r²SCAN ΔSCF on r²SCAN+rVV10 geometries predicts that a surface Ti atom (bonded to 7 Si, and to N and Ta of the adsorbate; 0.1 Å above the adsorbate-free surface's top heavy atom) beside reacted Ta(NtBu)(NEt2)3 (split into C12H29N3Ta (on Si and Ti) and C4H10N (on Si and Ti)) on clean C54-TiSi2(001) slab (areal coverage of 0.64 per square nanometer) (remark: its lab check passed, but had no case like this; the thin slab distorts; the surface is metastable, as it has a lower form; other products may be lower) has a Ti 2p3/2 BE shift from the substrate signal of 0.56 eV, a Ti 2p3/2 initial-state shift vs. the substrate line of 0.90 eV and a screening component of the substrate-referenced titanium 2p3/2 binding-energy shift of -0.34 eV.

r²SCAN ΔSCF on r²SCAN+rVV10 geometries predicts that a surface Ti atom (bonded to 5 N, and to O of the adsorbate; 0.1 Å below the adsorbate-free surface's top heavy atom; one of 2 alike) beside intact adsorbed hexafluoroacetylacetone (enol) on bare TiN(100) surface (areal coverage of 0.86 per square nanometer) (remark: its lab check passed, but had no case like this; at best metastable, as a reacted form is lower) has a Ti 2p3/2 BE shift from the substrate signal of 0.27 eV, a Ti 2p3/2 initial-state shift vs. the substrate line of 0.35 eV and a screening component of the substrate-referenced titanium 2p3/2 binding-energy shift of -0.08 eV.

r²SCAN ΔSCF on r²SCAN+rVV10 geometries gives a surface Ti atom (bonded to 5 O; 0.6 Å below the surface's top heavy atom; one of 9 alike) of bare anatase TiO2(001) (remark: the real surface's full reconstruction is left out; the substrate's Ti line converged slowly; less sure, as electrons probably drifted into a level that the hole pulls down; less sure for a transition metal in a compound) a Ti 2p3/2 BE shift from the substrate signal of -0.36 eV and a screening component of the substrate-referenced titanium 2p3/2 binding-energy shift of 0.28 eV.